Calculated properties

K₂IrTlH₆ (Fm3̄m, No. 225); r2SCAN+rVV10; theoretical VBM–CBM gap 2.04 eV